Computed values

We ran PBE on LaSi<sub>2</sub>TaO<sub>8</sub> (I-4m2) and found that its hole effective mass (harmonic mean over directions) is 1.264 m_e.
When ZnSiN<sub>2</sub> (P3m1) is calculated with PBEsol, the hole effective mass (harmonic mean over directions) is 0.615 m_e, the polycrystalline shear modulus in the Voigt-Reuss-Hill approximation is 94.46 GPa, the Young's modulus E in the Hill approximation is 241.9 GPa, the elastic stiffness c11 is 319.6 GPa and the elastic stiffness c12 is 125.5 GPa.
We ran r2SCAN+D3(BJ) on Na<sub>3</sub>Li<sub>3</sub>CdBr<sub>8</sub> (C2/m) (remark: doubtful) and found that its hole effective mass (harmonic mean over directions) is 1.508 m_e.
We ran PBE on MgZn<sub>4</sub>S<sub>5</sub> (R3m) and found that its hole effective mass (harmonic mean over directions) is 0.477 m_e, its polycrystalline shear modulus in the Voigt-Reuss-Hill approximation is 28.98 GPa, its Young's modulus E in the Hill approximation is 75.87 GPa, its elastic stiffness c11 is 108.4 GPa and its elastic stiffness c12 is 49.93 GPa.
When Ag<sub>2</sub>P<sub>2</sub>Te<sub>3</sub>S<sub>3</sub> (Cm) is calculated with PBE (remark: doubtful), the hole effective mass (harmonic mean over directions) is 1.217 m_e.
We ran PBE on ScGa3O6 (R-3) (remark: doubtful) and found that its hole effective mass (harmonic mean over directions) is 2.209 m_e.
When Ta<sub>2</sub>AsPO<sub>10</sub> (C2) is calculated with PBEsol (remark: doubtful), the hole effective mass (harmonic mean over directions) is 4.411 m_e.
When SrPbNiWO<sub>6</sub> (F-43m) is calculated with SCAN, the hole effective mass (harmonic mean over directions) is 0.678 m_e and the largest local spin magnetic moment μ<sub>spin</sub> is 1.698 Bohr magnetons.